Crystal	Case	Theory	Remark	Thermodynamic threshold (T = 0 K) [eV]
electron-attachment-induced fragmentation of vapor-phase SiHClI$_{2}$ into SiClI$_{2}$⁻ and neutral H	-	PBE0-D3(BJ)//ωB97X-D3(BJ)	not checked against measurements	0.38
gas-phase dissociative electron attachment e⁻ + RuCpEt → RuCp⁻ + C2H5	-	r2SCAN-D4//ωB97X-D3(BJ)	not checked against measurements; a ground state's spin is unsure	2.38
the gas-phase ion-pair formation e⁻ + Si(O)MeF → SiOF⁻ + CH3⁺ + e⁻	-	r2SCAN-D4//ωB97X-D3(BJ)	not checked against measurements	10.95
gas-phase dissociative electron attachment e⁻ + Zn(OEt) → Zn + OEt⁻	-	r2SCAN-D4//ωB97X-D3(BJ)	not checked against measurements	-0.27
reaction TiF(OH)(g) + e⁻ → TiF⁻(g) + OH(g)	-	PBE0-D3(BJ)//ωB97X-D3(BJ)	not checked against measurements	4.27
gas-phase dissociative electron attachment e⁻ + SiMe2(iBu) → SiMe(iBu) + CH3⁻	-	CCSD(T)//ωB97X-D3(BJ)	not checked against measurements	2.58
electron-impact cracking of NbOBr gas to NbBr⁺ + O + 2e⁻	-	r2SCAN-D4//ωB97X-D3(BJ)	not checked against measurements	14.75
electron-impact cracking of RuO$_{3}$ gas to RuO$_{2}$⁺ + O + 2e⁻	-	PBE0-D3(BJ)//ωB97X-D3(BJ)	not checked against measurements	14.06
gas-phase dissociative electron attachment e⁻ + FeCpCl(CO) → FeCpCl⁻ + CO	-	PBE0-D3(BJ)//ωB97X-D3(BJ)	not checked against measurements; a ground state's spin is unsure	-0.71
gas-phase dissociative electron attachment e⁻ + SnMe(OH)2 → Sn(OH)2⁻ + CH3	-	ωB97M-V//ωB97X-D3(BJ)	not checked against measurements	0.28
the gas-phase dissociative electron attachment e⁻ + Mo(CO)(PH3) → Mo(CO)⁻ + PH3	-	PBE0-D3(BJ)//ωB97X-D3(BJ)	not checked against measurements; a ground state's spin is unsure; the neutral has a lower form	0.41
the gas-phase dissociative ionization e⁻ + SeOF4 → SeOF3 + F⁺ + 2 e⁻	-	CCSD(T)//ωB97X-D3(BJ)	not checked against measurements	20.60
dissociative electron ionisation of an isolated PtOCl2 molecule into PtCl2⁺, atomic oxygen and 2 outgoing electrons	-	CCSD(T)//ωB97X-D3(BJ)	not checked against measurements; a ground state's spin is unsure	13.11
the gas-phase dissociative ionization e⁻ + PtBr2(CO) → PtBr2⁺ + CO + 2 e⁻	-	CCSD(T)//ωB97X-D3(BJ)	not checked against measurements; a ground state's spin is unsure	11.66
electron-attachment-induced fragmentation of vapor-phase SiH(CF$_{3}$) into Si(CF$_{3}$)⁻ and neutral H	-	B2GP-PLYP-D3(BJ)//ωB97X-D3(BJ)	not checked against measurements	1.35
the gas-phase dissociative electron attachment e⁻ + SnCl(OEt) → SnCl + OEt⁻	-	r2SCAN-D4//ωB97X-D3(BJ)	not checked against measurements	1.80
gas-phase ion-pair formation e⁻ + AlF3(NCMe) → AlF2(NCMe)⁺ + F⁻ + e⁻	NCMe: acetonitrile	ωB97M-V//ωB97X-D3(BJ)	not checked against measurements	9.56
gas-phase dissociative ionization e⁻ + Mo(cod)(CO)2 → Mo(cod)(CO)⁺ + CO + 2 e⁻	cod: 1,5-cyclooctadiene	ωB97M-V//ωB97X-D3(BJ)	not checked against measurements; far from the other functionals	7.50
gas-phase dissociative ionization e⁻ + HfCl4(SMe2) → HfCl3(SMe2) + Cl⁺ + 2 e⁻	-	ωB97M-V//ωB97X-D3(BJ)	not checked against measurements	18.12
gas-phase dissociative electron attachment e⁻ + ZnMe(OSiMe3) → Zn(OSiMe3) + CH3⁻	-	ωB97M-V//ωB97X-D3(BJ)	not checked against measurements	3.25
electron-attachment-induced cleavage of vapor-phase CFClBr$_{2}$ into neutral CFBr$_{2}$ and the atomic chlorine anion	-	ωB97M-V//ωB97X-D3(BJ)	not checked against measurements	-0.35
gas-phase dissociative ionization e⁻ + InMe(nPr) → InMe⁺ + nPr + 2 e⁻	-	CCSD(T)//ωB97X-D3(BJ)	not checked against measurements	8.32
dissociative (e,2e) reaction of gas-phase SeO$_{2}$Br$_{2}$ leading to neutral SeO$_{2}$Br and the Br⁺ ion	-	r2SCAN-D4//ωB97X-D3(BJ)	not checked against measurements	13.26
electron-induced heterolytic dissociation SiF$_{4}$(NH$_{3}$) → SiF$_{4}$⁻ + NH$_{3}$⁺ in the gas phase	-	PBE0-D3(BJ)//ωB97X-D3(BJ)	not checked against measurements	10.59